- orthorhombic Ti3CrGe8 in C222: DFT-PBEsol energy of formation -0.37 eV per atom
- tetragonal Ba2As in I41/amd: DFT-r2SCAN energy of formation -1.07 eV per atom
- orthorhombic NaCu2O2 in Pnma: r2SCAN+U energy of formation -1.06 eV per atom
- Ta2NiH3 in Cc: DFT-r2SCAN energy of formation -0.19 eV per atom
- orthorhombic SrFe2OS2 in Pmmn: DFT-r2SCAN energy of formation -1.50 eV per atom
- cubic Ca21Bi8Br18 in Fm-3m: DFT-r2SCAN energy of formation -1.78 eV per atom
- CaAg2HfO4 in P2: DFT-r2SCAN energy of formation -2.32 eV per atom
- monoclinic MgNiMnO4 in C2/c: r2SCAN+U energy of formation -2.05 eV per atom